First-principles data

Formula & Case & Method & Remark & Result \\
\hline
CH₃CHNHCH₃* dissociation to CH₃CNHCH₃* + H* at the (10-15) surface of ruthenium & - & rev-vdW-DF2 & not checked against measurements & reaction energy (each species adsorbed separately) -0.10 eV \\
RhH(CO)₂* dissociation to Rh(CO)₂* + H* at the (111) surface of rhodium & - & optB88-vdW//rev-vdW-DF2 & this method puts whole depositions too far uphill & reaction energy (each species adsorbed separately) -0.11 eV \\
clean (110) surface of molybdenum & reaction Mo(cht)(CO)3 → Mo(cht)(CO)2* + CO* (Mo(cht)(CO)3 = tricarbonyl(cycloheptatriene)molybdenum), 1.12 nm² surface unit cell & optB88-vdW//r²SCAN+rVV10 & not checked against measurements & reaction energy (from the separated reactants to the adsorbed products, with the surface annealed) -5.29 eV \\
amorphous MoO₃ with 4.1 × 10¹⁴ OH/cm² (model of Mo native oxide) & reaction OH* + H2 → H* + H2O, 1.46 nm² surface unit cell & ωB97M-V//r²SCAN+rVV10 & not checked against measurements; one patch of a glass that a learned potential made & reaction energy (from the separated reactants to the adsorbed products) 1.11 eV \\